1. InGa4P2As3 [I-4m2]: DFT-PBEsol hole effective mass m_h* harmonically averaged over directions 0.103 m_0, G_H 42.17 GPa, aggregate Young's modulus Y (VRH) 105.7 GPa, single-crystal elastic constant C11 135.1 GPa, single-crystal elastic constant C12 26.35 GPa
2. CuBa₂O₂F₂ [I4/mmm, #139], neutral native O interstitial, pure-element reservoirs, 35-atom supercell: DFT-PBEsol energy of formation 0.3 eV
3. Al3PAsSb [C2221], neutral Sb vacancy, 24-atom cell, from the pure elements: DFT-HSE06 (remark: doubtful: it includes the strain energy of another functional's geometry) energy of formation 3.7 eV
4. Pt₄TiS₃Se₇ [P3m1, #156], neutral Se monovacancy (site 1 of 7), pure-element reservoirs, 45-atom supercell: rev-vdW-DF2 (remark: doubtful: it includes the strain energy of another functional's geometry) energy of formation 1.8 eV